First-principles data

r2SCAN meta-GGA run on Y3N2S (P-3m1), (01-14) surface finished: γ_surf = 0.9 J m-2